First-principles data

compound	symmetry	system	functional	result
orthorhombic Co1 Ge1 Ni1 Si1	Pmc2₁	(010)-oriented surface, 17.3 Å film	DFT (PBEsol)	theoretical band gap 0.00 eV
C54 TiSi2	Fddd	(100) surface, 4.8 Å film	DFT (PBEsol)	density of states within about 0.2 eV of the Fermi level 0.620 states/eV per atom